| compound | space group | case | theory | remark | result |
|---|---|---|---|---|---|
| InRuIrSn | Imm2 | - | HISS | - | average volume per atom 16.2 Å³/atom |
| TiW3 | Immm | - | r2SCAN meta-GGA | - | ρ(300 K) 11.3 μΩ cm |
| C6Br4O6Ru2 | C2/m | at 1 GPa | rVV10 | without LO-TO splitting | highest Γ-point phonon frequency 2088 1/cm |
| AlB5N6 | R3 | - | r2SCAN meta-GGA | - | Debye temperature (elastic) 1574 K |
| Al4Pt | R-3m | - | r2SCAN meta-GGA | - | ρph(300 K) in the ab plane 7.205 μΩ cm; ρph(300 K) along c 7.219 μΩ cm; electron-phonon coupling constant λ 0.444; electron MFP at 300 K 14.25 nm |
| Ge2InScSe5 | P3m1 | lattice fixed to that of ScGe2BiSe5 | HSE06 hybrid DFT | - | density of states within about 0.2 eV of the Fermi energy 0.267 states/eV per atom |
| AlCu2LaMg | I-4m2 | - | r2SCAN meta-GGA | - | average volume per atom 19.8 Å³/atom |
| P4SeTa4Te3 | C2 | - | PET-MAD-S 1.6 (machine-learned potential) | - | bulk modulus B 92 GPa |